First-principles data

According to r2SCAN+rVV10 shifted to the HSE06 gap, C20H10O4 (P-1) has a calculated absorption edge offset above Eg of 0.13 eV, an absorption threshold for vertical transitions at α = 10 μm⁻¹ of 2.89 eV, an α_dir(589 nm) of 0.00 per μm and a photovoltaic efficiency limit of a 0.5 μm film from direct optical transitions of 7.2 %.